Simulation summary

CsCl-type RuSi; WC; DOS near EF (about ±0.2 eV): 0.123 states/eV per atom